Ti-site Zr in TiPtPd (Pnma, orthorhombic) (on 1 of 8 sublattice sites) was studied in HISS, where its electronic density of states near the Fermi level (within about 0.4 eV) equals 0.387 states/eV per atom. SnGeO$_3$ (R$\bar{3}$, rhombohedral) was studied in MVS, where its median optical transition energy equals 7.868 eV. Within LDA, the ScPdAuAg (100) surface (I$\bar{4}$m2, tetragonal) (8.0 Å slab) is found to have an electronic density of states near the Fermi level (within about 0.2 eV) of 0.788 states/eV per atom. Within SCAN, Al$_2$GeTe (I$\bar{4}$2d, tetragonal) is found to have a hole eff. mass (directional harmonic avg.) of 0.218 m_e. The (110) surface of FeCo2 (C2/m) (10.2 Å film) was studied in r2SCAN (remark: doubtful), where its spin polarization near the Fermi level equals -60.48 %. Within HSE06, the CsYHgSe$_3$ (110) surface (Cmcm, orthorhombic) (8.1 Å slab) is found to have an electron affinity of 2.61 eV. the Nb$_2$RuTe$_4$ (110) surface (C2/m, monoclinic) (10.6 Å slab) was studied in r2SCAN, where its mean nearest-neighbour distance equals 2.665 angstrom, its film thickness t from the outermost nuclear positions equals 10.03 angstrom and its smallest interatomic separation equals 2.594 angstrom. Within r2SCAN+D4, Ga$_5$Al$_2$P$_7$ (Cm, monoclinic) is found to have a calculated largest energy gap near the Fermi level of 1.882 eV and a calculated HOMO-LUMO energy gap ΔE$_{HL}$ of 1.882 eV. Within PBEsol, Bi substituting for Si (next to 3 Ge, 2 Si and 5 W) in W4Ge3Si5 (Amm2) (1 in 15) is found to have an electronic density of states near the Fermi level (within about 0.4 eV) of 0.204 states/eV per atom. A neutral Y monovacancy in MgLa$_2$Y (C2/m, monoclinic) (32-atom supercell, referenced to the pure elements) was studied in optPBE-vdW (remark: doubtful: it includes the strain energy of another functional's geometry), where its formation energy equals 1.58 eV. Within HSE06, TiTa3Nb2Ge3 (R3) is found to have a formation energy from the elements of -0.04 eV/atom. the MnNiF$_6$ (11$\bar{2}$0) surface (R$\bar{3}$, rhombohedral) (9.9 Å slab) was studied in r2SCAN, where its mean nearest-neighbour distance equals 1.809 angstrom, its film thickness t from the outermost nuclear positions equals 9.746 angstrom and its smallest interatomic separation equals 1.718 angstrom. Within r2SCAN+D3(BJ)-ATM+SOC, the (110) surface of Ru3B (Cmcm) (13.3 Å film) (remark: doubtful: it includes the strain energy of another functional's geometry) is found to have an E$_{surf}$ of 3.79 J/m2. Within HSE06, Zr-site Sn in Ruddlesden-Popper Ba$_2$ZrO$_4$ (on 1 of 5 sublattice sites) is found to have a calculated largest energy gap near the Fermi level of 4.966 eV and a calculated HOMO-LUMO energy gap ΔE$_{HL}$ of 4.966 eV. A neutral Ta vacancy in TaWMo2N4 (P-3m1) (32-atom cell) was studied in PBEsol, where its electronic density of states near the Fermi level (within about 0.4 eV) equals 0.373 states/eV per atom. Within HSE12s, the (100) surface of Pt4Ni3Ga (I4/mmm) (5.8 Å film) (remark: doubtful: it includes the strain energy of another functional's geometry) is found to have an E$_{surf}$ of 1.74 J/m2. Within vdW-DF-cx, the Y$_3$CoTe (010) surface (P2$_1$/m, monoclinic) (7.8 Å slab) (remark: doubtful: it includes the strain energy of another functional's geometry) is found to have an E$_{surf}$ of 1.29 J/m2. Within r2SCAN, neutral Cu at an interstitial site in Mg$_3$CdZn$_4$S$_8$ (Cm, monoclinic) (calculated in a cell of 32 atoms) is found to have a greatest distance moved by any host atom of 0.129 angstrom. Within r2SCAN, the neutral P self-interstitial in In$_2$Al$_3$P$_4$Sb (Cm, monoclinic) (30-atom supercell, referenced to the pure elements) is found to have a formation energy of 2.66 eV. Br-site S in Tl$_2$ZrCl$_4$Br$_2$ (C2/m, monoclinic) (on 1 of 8 sublattice sites) was studied in HSE06, where its calculated largest energy gap near the Fermi level equals 2.034 eV, its calculated HOMO-LUMO energy gap ΔE$_{HL}$ equals 1.684 eV, its net magnetic moment of the simulation cell (spin only) equals 1 μB and its maximum atom-resolved spin moment equals 0.679 μB. Mg$_2$Y$_3$Ag (P4/mmm, tetragonal) was studied in HSE12s, where its electronic density of states near the Fermi level (within about 0.4 eV) equals 0.763 states/eV per atom. Li substituting for Mn in MnAl12 (Im-3) (1 in 4) was studied in rSCAN (remark: doubtful: it includes the strain energy of another functional's geometry), where its substitution energy equals 1.75 eV. Within PBEsol+DMFT, Li-site Mg in LiBa$_2$RuO$_6$ (R$\bar{3}$m, rhombohedral) (on 1 of 4 sublattice sites) is found to have a largest long-lived d-shell local moment in the paramagnetic state of 1.329 μB and a maximum equal-time d-shell moment of 2.021 μB. Within optB88-vdW, the (100) surface of NaBaAgSnSe4 (I-4) (3.7 Å film) is found to have a calculated energy band gap of 1.77 eV. Within PBEsol, the β-strontium cyanamide (10$\bar{1}$0) surface (3.4 Å slab) is found to have an electron affinity of 2.59 eV. Within r2SCAN-L, a (11-20) film of Co2NiSi3 (about 8 Å thick ({110} on the underlying cubic axes), with Mn for the outermost Co) is found to have an electronic density of states near the Fermi level (within about 0.2 eV) of 0.639 states/eV per atom. Ca$_3$MgCuSe$_5$ (Imm2, orthorhombic) was studied in TASK, where its electronic density of states near the Fermi level (within about 0.4 eV) equals 0.404 states/eV per atom. Within PBEsol+U, the InNiO$_3$ (11$\bar{2}$0) surface (R3c, rhombohedral) (5.2 Å slab) (remark: doubtful: it includes the strain energy of another functional's geometry) is found to have an E$_{surf}$ of 1.09 J/m2. Within r2SCAN+rVV10, neutral F at an interstitial site in MgV$_2$ZrO$_6$ (R3, rhombohedral) (calculated in a cell of 40 atoms) is found to have a net magnetic moment of the simulation cell (spin only) of 15 μB and a maximum atom-resolved spin moment of 1.584 μB. Within MS0, a neutral O monovacancy (next to 1 Ir and 1 W) in IrWO$_5$ (Amm2, orthorhombic) (calculated in a cell of 28 atoms) is found to have an electronic density of states near the Fermi level (within about 0.4 eV) of 0.299 states/eV per atom. Within PBEsol, Al-site Zn (next to 4 Al, 2 Nb and 6 Ti) in Ti$_2$NbAl$_3$ (Cmmm, orthorhombic) (on 1 of 18 sublattice sites) is found to have a substitution energy of 0.41 eV. A (110) film of Zr3Te (about 10 Å thick, with S for the outermost Te) was studied in HSE06, where its electronic density of states near the Fermi level (within about 0.2 eV) equals 0.761 states/eV per atom.